First-principles data

crystal	space group	system	method	remark	result	lab value
HfO4Zr	I41md	neutral copper in an interstitial position (Cu_i), 24-atom host supercell	HSE	-	theoretical largest eigenvalue gap in the neighborhood of the Fermi level 3.404 eV; theoretical electronic gap between occupied and empty levels 0.915 eV; net spin magnetisation per cell 1 μ_B; maximum spin magnetic moment on a single atom 0.135 μ_B	-
NOTa	I41md	neutral missing oxygen atom (V_O), 30-atom host supercell	HSE	-	theoretical largest eigenvalue gap in the neighborhood of the Fermi level 1.917 eV; theoretical electronic gap between occupied and empty levels 0.734 eV	undoped NOTa (P21/c): band gap = 2.29 eV
wurtz-stannite Cu2MnSe4Si	-	-	HISS	-	theoretical largest eigenvalue gap in the neighborhood of the Fermi level 2.361 eV; theoretical electronic gap between occupied and empty levels 2.361 eV; maximum spin magnetic moment on a single atom 4.566 μ_B	-
F3GaH3N	C2	zinc-on-gallium substitution (Zn_Ga), 1/6 substitution	HLE16	-	theoretical largest eigenvalue gap in the neighborhood of the Fermi level 6.254 eV; theoretical electronic gap between occupied and empty levels 0.497 eV	-
TiSi2C3	Cm	neutral Ti vacancy (site 2 of 2), 48-atom cell	r²SCAN-L	-	theoretical largest eigenvalue gap in the neighborhood of the Fermi level 0.679 eV; theoretical electronic gap between occupied and empty levels 0.679 eV	-
CoC14N2H18O5	Pm	-	r²SCAN+rVV10	doubtful: the run may have ended in a false, metastable or unconverged electronic or spin state	theoretical largest eigenvalue gap in the neighborhood of the Fermi level 1.454 eV; theoretical electronic gap between occupied and empty levels 1.454 eV	-
B5Br2Cu10In5Se18	P1	small pair separation	HSE	-	theoretical largest eigenvalue gap in the neighborhood of the Fermi level 1.054 eV; theoretical electronic gap between occupied and empty levels 1.054 eV	-
O4SrW	C2/c	-	SOGGA11	-	theoretical largest eigenvalue gap in the neighborhood of the Fermi level 4.943 eV; theoretical electronic gap between occupied and empty levels 4.943 eV	-
Ba2O6SnTi	Fm-3m	neutral interstitial titanium (Ti_i), 40-atom host supercell	HSE	doubtful: a hybrid seldom loses a moment, so this one has probably kept a false state from its start	theoretical largest eigenvalue gap in the neighborhood of the Fermi level 1.486 eV; theoretical electronic gap between occupied and empty levels 1.407 eV; net spin magnetisation per cell 0.000 μ_B; maximum spin magnetic moment on a single atom 0.673 μ_B	-
chalcopyrite CuGaTe2	I-42d	antimony-on-gallium substitution (Sb_Ga), 1/10 substitution	HSE	doubtful: the step to a band edge, which was taken from another method's bands, may not hold here	theoretical largest eigenvalue gap in the neighborhood of the Fermi level 1.278 eV; theoretical electronic gap between occupied and empty levels 1.278 eV	undoped CuGaTe2 (chalcopyrite, I-42d): band gap = 1.23 eV
Hf4SSe9Ti	-	2D slab	HSE	-	theoretical largest eigenvalue gap in the neighborhood of the Fermi level 1.164 eV; theoretical electronic gap between occupied and empty levels 1.164 eV	-
GeHf2O8Sn	Pmmm	neutral germanium-on-tin antisite defect (Ge_Sn), 48-atom host supercell	DD-r²SCANH	-	theoretical largest eigenvalue gap in the neighborhood of the Fermi level 4.345 eV; theoretical electronic gap between occupied and empty levels 4.345 eV	-
GeH2S	Cm	-	HSE	-	theoretical largest eigenvalue gap in the neighborhood of the Fermi level 3.085 eV; theoretical electronic gap between occupied and empty levels 3.085 eV	-
Ge4Se3Te	Pm	neutral missing selenium atom (V_Se) (site 1 of 3), 32-atom host supercell	SCAN	-	theoretical largest eigenvalue gap in the neighborhood of the Fermi level 0.354 eV; theoretical electronic gap between occupied and empty levels 0.354 eV	-
Cd5Hg2InS12Zn4	Cm	small pair separation	HSE	doubtful	theoretical largest eigenvalue gap in the neighborhood of the Fermi level 1.033 eV	-
Ca2H6LiTc	Fm-3m	neutral technetium-on-lithium antisite defect (Tc_Li), 40-atom host supercell	HSE	-	theoretical largest eigenvalue gap in the neighborhood of the Fermi level 2.195 eV; theoretical electronic gap between occupied and empty levels 2.195 eV	-